At the DFT-r2SCAN level, MgAg2Ga4 (space group Imm2) shows a density of 6.60 g cm⁻³. According to DFT-r2SCAN, Y3Zn7Ga4 (space group #12) has an elastic stiffness constant C46 of -7.9 GPa. At the r2SCAN+rVV10 level, PaS2Cl (space group #63) shows an energy above the convex hull of 8 meV atom⁻¹, a crystal binding energy relative to isolated atoms of 5.46 eV/atom, a density of 5.99 g cm⁻³ and a formation energy with SOC of -1.897 eV/atom. According to DFT-r2SCAN, Hf3Pd2Si4 (space group C2/m) has a reflectance at 450 nm of 48 %, a reflectance at 550 nm of 50 %, a reflectance at 633 nm of 52 % and a reflectance at 650 nm of 53 %. According to DFT-r2SCAN, ScZrSnC (space group #164) has a mean atoms-in-molecules (AIM) basin volume for Sc of 10.9 Å³, a mean atoms-in-molecules (AIM) basin volume for Zr of 14.2 Å³, a mean atoms-in-molecules (AIM) basin volume for Sn of 31.0 Å³ and a mean atoms-in-molecules (AIM) basin volume for C of 16.7 Å³. At the DFT-r2SCAN level, Lu2O2(SO4) (lutetium oxysulphate) (space group #15) shows a number of electrons in occupied 2p states per O atom of 4.9 and a mean energy of the filled oxygen 2p states measured from the valence band edge of -3.04 eV. At the r2SCAN with spin–orbit coupling level, C18H20N4 (space group #2) shows a r2SCAN band gap with spin-orbit coupling of 3.12 eV. At the DFT-r2SCAN level, Cr8Co (space group #139) shows a calculated energy gap of 0.00 eV. According to DFT-r2SCAN, Y3NiRh2 (space group P4/mmm) has a lightness (L*) of 71, an a* value of 7, a CIELAB b* of 6 and a C*_ab of 10. At the r2SCAN+rVV10 level, C3H7CdNO6 (space group #33) shows a principal component of the electric field gradient at the nitrogen site of -0.82 ×10²¹ V/m², an EFG asymmetry parameter η at the N site of 0.81, an unsigned quadrupole coupling constant (QCC) of N of 0.404 MHz, a N NQR frequency ν_NQR (highest line) of 0.385 MHz, a principal component of the electric field gradient at the cadmium site of -3.22 ×10²¹ V/m² and an EFG asymmetry parameter η at the Cd site of 0.64. At the r2SCAN+rVV10 level, NaBaInSe3 (space group #63) shows a formation enthalpy of -1.43 eV/atom. At the DFT-r2SCAN level, Eu4CmO(BO3)3 (space group #8) shows a magnitude of the spin contribution to the europium magnetic moment in the presence of SOC of 6.66 Bohr magnetons, a size of the spin moment μ_S per curium atom with spin-orbit interaction included of 6.15 Bohr magnetons and a spin contribution to the total magnetic moment with SOC of 21.07 μB per formula unit. According to DFT-r2SCAN, Sc4PSe3 (space group I4/mmm) has a reflectance at 450 nm of 21 %, a reflectance at 550 nm of 12 %, a reflectance at 633 nm of 25 % and a reflectance at 650 nm of 30 %. At the DFT-r2SCAN level, Ni15ZnSn4 (space group #123) shows a total DOS at the Fermi energy calculated with SOC of 0.61 per eV per atom. According to DFT-r2SCAN, Ba2PoF8 (space group #44) has an electron m* (∥ a) of 1.8 mₑ, a m_e*[001] of 2.3 mₑ and an electron effective mass along b of 19 mₑ. At the DFT-r2SCAN level, Sr2Au4In2Ga (space group I4/mmm) shows a ⟨q_Bader⟩(Sr) of 1.45 e, a ⟨q_Bader⟩(Au) of -0.94 e, a ⟨q_Bader⟩(In) of 0.24 e and a ⟨q_Bader⟩(Ga) of 0.40 e. At the DFT-r2SCAN level, Na3UPu2S6 (space group #12) shows a m*_DOS (electrons) of 6.2 mₑ, a N_C (300 K) of 3.8e+20 per cm³, an energy of the next same-spin conduction band above the lowest conduction band of 0.03 eV, an energy offset to the CBM of the other spin channel of 0.93 eV, an effective mass (holes) of 3.5 mₑ and a m*_DOS,h of 6.6 mₑ. According to DFT-r2SCAN, LaMg6In2 (space group #123) has an unsigned quadrupole coupling constant (QCC) of In of 115 MHz and an In NQR frequency ν_NQR (highest line) of 19.1 MHz. At the r2SCAN+rVV10 level, K3BiBr6 (space group #14) shows a number of electrons in occupied 3p states per K atom of 6.0, a mean energy of the filled potassium 3p states measured from the valence band edge of -11.95 eV, a number of electrons in occupied 6s states per Bi atom of 2.0, a mean energy of the filled bismuth 6s states measured from the valence band edge of -9.05 eV, a number of electrons in occupied 6p states per Bi atom of 2.0 and a number of electrons in occupied 4p states per Br atom of 5.6. According to r2SCAN+rVV10, K2BaCeBr8 (space group #47) has a m*_DOS (electrons) of 15 mₑ, a N_C (300 K) of 1.4e+21 per cm³, an energy separation to the next conduction band of 0.00 eV, an effective mass (holes) of 1.2 mₑ, a m*_DOS,h of 1.5 mₑ and an effective density of states in the valence band at 300 K of 4.5e+19 per cm³. At the DFT-r2SCAN level, Y2MnGaC (space group #123) shows a mean imaginary dielectric constant ε₂ due to interband transitions at wavelengths of 800 to 2500 nm of 20. At the DFT-r2SCAN level, LaMg4Ag2 (space group #136) shows a formation enthalpy of -0.21 eV/atom. According to DFT-HSE06, (ClO2)SbF6 (space group P2/c) has a calculated smallest valence-to-conduction band separation at the same k-point of 4.14 eV, a calculated electronic band gap E_g with SOC included of 4.14 eV and a calculated E_g^dir (with SOC) of 4.14 eV. According to DFT-r2SCAN, NbPd9In2 (space group #123) has an interband part of Im ε(ω) at a photon energy of 0.5 eV of 32, an interband part of Im ε(ω) at a photon energy of 0.75 eV of 38, an interband part of Im ε(ω) at a photon energy of 1 eV of 40, an interband part of Im ε(ω) at a photon energy of 1.25 eV of 49, an interband part of Im ε(ω) at a photon energy of 1.5 eV of 46 and an interband part of Im ε(ω) at a photon energy of 2 eV of 38.